[rev-vdW-DF2] SiClI3(a) → SiI3(a) + Cl(a) on CoSi(100)-Co/Si (remark: this method missed its lab check; an adsorbate has partly split): intrinsic activation energy of the surface step, from the adsorbed reactant = 1.09 eV
[r²SCAN+rVV10//rev-vdW-DF2] AlHI(ads) → AlH(ads) + I(ads) on the Cu(111) surface (remark: the same calculation in rev-vdW-DF2 missed its lab check; an adsorbate has partly split): intrinsic activation energy of the surface step, from the adsorbed reactant = 0.05 eV
[r²SCAN+rVV10//rev-vdW-DF2] reaction Pt(acac)* → Pt* + acac* on Si-terminated PtSi(011) (axes b < a < c), acac: acetylacetonate (remark: the same calculation in rev-vdW-DF2 missed its lab check): intrinsic activation energy of the surface step, from the adsorbed reactant = 0.60 eV
[rev-vdW-DF2] the reaction tmeda* → CH3N(CH3)CH2CHN(CH3)CH3* + H* on Ni/Si-terminated NiSi(010) (axes b < a < c), tmeda: tetramethylethylenediamine (remark: this method missed its lab check): intrinsic activation energy of the surface step, from the adsorbed reactant = 1.05 eV, Ea,app (from the gas-phase reactant) = -0.48 eV
[optB88-vdW//rev-vdW-DF2] the reaction CC(O)CHC(CF3)O* → CHC(CF3)O* + CCO* on Ru(0001) (remark: the same calculation in rev-vdW-DF2 missed its lab check): intrinsic activation energy of the surface step, from the adsorbed reactant = 0.54 eV
[r²SCAN+rVV10//rev-vdW-DF2] Mo(C2H5)F3(ads) → Mo(C2H5)F2(ads) + F(ads) on the Mo(110) surface (remark: the same calculation in rev-vdW-DF2 missed its lab check; the saddle has no imaginary mode on a rigid slab): intrinsic activation energy of the surface step, from the adsorbed reactant = 0.52 eV
[optB88-vdW//rev-vdW-DF2] reaction N2* → 2 N* on Si-terminated C49-TiSi2(021) (axes a < c < b) (remark: the same calculation in rev-vdW-DF2 missed its lab check): intrinsic activation energy of the surface step, from the adsorbed reactant = 0.08 eV, Ea,app (from the gas-phase reactant) = -0.26 eV
[rev-vdW-DF2] Al(CH2CHCH2)(C2H5)* → Al(CH2CHCH2)* + C2H5* on Al/Ni-terminated NiAl(110) (remark: this method missed its lab check): intrinsic activation energy of the surface step, from the adsorbed reactant = 0.84 eV
[optB88-vdW//rev-vdW-DF2] Ti(NH)Br(a) → TiNBr(a) + H(a) on TiN(100)-N/Ti (remark: the same calculation in rev-vdW-DF2 missed its lab check; the barrier may be too low, as DFT didn't follow the whole path): intrinsic activation energy of the surface step, from the adsorbed reactant = 0.95 eV
[r²SCAN+rVV10//rev-vdW-DF2] elementary step CoH(PF3)2* + * → CoH(PF3)* + PF3* on Co(0001) (remark: the same calculation in rev-vdW-DF2 missed its lab check; an earlier saddle may be higher; the saddle is mainly another motion than the bond's breaking): intrinsic activation energy of the surface step, from the adsorbed reactant = 0.28 eV
[rev-vdW-DF2] bond cleavage in adsorbed MoCl2 yielding MoCl* + Cl* on the Mo/Si termination of tetragonal MoSi2(110) (remark: this method missed its lab check): intrinsic activation energy of the surface step, from the adsorbed reactant = 0.82 eV
[r²SCAN+rVV10//rev-vdW-DF2] PFO(ads) → PO(ads) + F(ads) on the Rh(211) surface (remark: the same calculation in rev-vdW-DF2 missed its lab check; the slab's lower magnetic state isn't used): intrinsic activation energy of the surface step, from the adsorbed reactant = 0.75 eV
[rev-vdW-DF2] the reaction N2H4* → NH2NH* + H* on Ni(111) (remark: this method missed its lab check): intrinsic activation energy of the surface step, from the adsorbed reactant = 0.92 eV, Ea,app (from the gas-phase reactant) = -0.37 eV
[r²SCAN+rVV10//rev-vdW-DF2] the reaction CH3CH2CH3* → CH3CH2CH2* + H* on Ir(111) (remark: the same calculation in rev-vdW-DF2 missed its lab check): intrinsic activation energy of the surface step, from the adsorbed reactant = 0.53 eV, Ea,app (from the gas-phase reactant) = -0.02 eV
[r²SCAN+rVV10//rev-vdW-DF2] reaction Al(C2H5)(Cp)* → Al(C2H5)* + (Cp)* on Al/Rh-terminated RhAl(110) (remark: the same calculation in rev-vdW-DF2 missed its lab check): intrinsic activation energy of the surface step, from the adsorbed reactant = 0.34 eV
[rev-vdW-DF2] decomposition of surface-bound RuF5 to RuF4* and F* on Ru/Si-terminated CsCl-type RuSi (110) (remark: this method missed its lab check): intrinsic activation energy of the surface step, from the adsorbed reactant = 0.56 eV, Ea,app (from the gas-phase reactant) = -3.60 eV
[optB88-vdW//rev-vdW-DF2] reaction SiH3Cl* → SiH3* + Cl* on Si-terminated NiSi2(111) precovered with 3.3 (EtCp) per nm², 1.54 nm² cell (remark: the same calculation in rev-vdW-DF2 missed its lab check on clean surfaces' barriers; the layer has a lower arrangement that the search missed; the barrier may be too high, as the path starts above the reactants' lowest state; the surface itself rearranges; the search may have missed a lower arrangement of the layer): intrinsic activation energy of the surface step, from the adsorbed reactant = 1.45 eV, Ea,app (from the gas-phase reactant) = 1.01 eV
[r²SCAN+rVV10//rev-vdW-DF2] *TiHBr3 → *TiBr3 + *H on Al3Ti(110) (Al-terminated) (remark: the same calculation in rev-vdW-DF2 missed its lab check; may include the slab's own magnetism): intrinsic activation energy of the surface step, from the adsorbed reactant = 0.68 eV
[r²SCAN+rVV10//rev-vdW-DF2] NHN(ads) → N2(ads) + H(ads) on the W(110) surface (remark: the same calculation in rev-vdW-DF2 missed its lab check): intrinsic activation energy of the surface step, from the adsorbed reactant = 1.24 eV
[rev-vdW-DF2] reaction Co(iPr-dad)2* → Co(iPr-dad)* + iPr-dad* on Si-terminated CoSi2(111) precovered with 4.0 I per nm², 1.49 nm² cell, iPr-dad: 1,4-diisopropyl-1,4-diazabutadiene (remark: this method missed its lab check on clean surfaces' barriers; the path may rise further; only an estimate, as no saddle converged): intrinsic activation energy of the surface step, from the adsorbed reactant = 1.76 eV, Ea,app (from the gas-phase reactant) = 0.45 eV
[rev-vdW-DF2] the reaction CH3NH* → CH3N* + H* on Si-terminated NbSi2(10-12) (remark: this method missed its lab check): intrinsic activation energy of the surface step, from the adsorbed reactant = 1.19 eV
[rev-vdW-DF2] decomposition CHC* → C2* + H* over Ni-terminated δ-Ni2Si(100), indexed with b < a < c (remark: this method missed its lab check): intrinsic activation energy of the surface step, from the adsorbed reactant = 0.85 eV
[rev-vdW-DF2] CH2CCHC* → CHCCHC* + H* on the Al-terminated θ-CuAl2(001) surface (remark: this method missed its lab check; the surface itself rearranges): intrinsic activation energy of the surface step, from the adsorbed reactant = 1.35 eV
[r²SCAN+rVV10//rev-vdW-DF2] *HCN → *CH + *N on RuAl(100) (Al-terminated) (remark: the same calculation in rev-vdW-DF2 missed its lab check): intrinsic activation energy of the surface step, from the adsorbed reactant = 1.76 eV, Ea,app (from the gas-phase reactant) = 0.11 eV
[r²SCAN+rVV10//rev-vdW-DF2] C2H6* dissociation to 2 CH3* on the Al/Ir termination of IrAl(110) (remark: the same calculation in rev-vdW-DF2 missed its lab check): intrinsic activation energy of the surface step, from the adsorbed reactant = 2.89 eV, Ea,app (from the gas-phase reactant) = 2.63 eV
[RPBE//rev-vdW-DF2] loss of one H atom from adsorbed CH3OH to the surface, forming CH2OH* and H*, on Si-terminated WSi2(112) in the tetragonal phase: intrinsic activation energy of the surface step, from the adsorbed reactant = 1.57 eV, Ea,app (from the gas-phase reactant) = 1.36 eV
[rev-vdW-DF2] Co(C2H5)Cl(a) → Co(C2H4)Cl(a) + H(a) on CoAl(110)-Al/Co (remark: this method missed its lab check; the program warned about an electronic state; the barrier may be too low, as DFT didn't follow the whole path): intrinsic activation energy of the surface step, from the adsorbed reactant = 0.43 eV
[rev-vdW-DF2] the reaction Al(N(CH3)2)Cl2* → Al(N(CH3)2)Cl* + Cl* on Al-terminated γ-TiAl(110) (remark: this method missed its lab check): intrinsic activation energy of the surface step, from the adsorbed reactant = 0.26 eV, Ea,app (from the gas-phase reactant) = -2.19 eV
[r²SCAN+rVV10//rev-vdW-DF2] *HCN → *CH + *N on Mo3Si(110) (Si-terminated) (remark: the same calculation in rev-vdW-DF2 missed its lab check): intrinsic activation energy of the surface step, from the adsorbed reactant = 0.96 eV, Ea,app (from the gas-phase reactant) = -0.63 eV
[optB88-vdW//rev-vdW-DF2] CH3* → CH2* + H* on Si-terminated TiSi(210) (b < c < a) (remark: the same calculation in rev-vdW-DF2 missed its lab check): intrinsic activation energy of the surface step, from the adsorbed reactant = 0.91 eV
[RPBE//rev-vdW-DF2] the reaction CH3CH* → CH3* + CH* on Al-terminated Al3Ta(110): intrinsic activation energy of the surface step, from the adsorbed reactant = 1.57 eV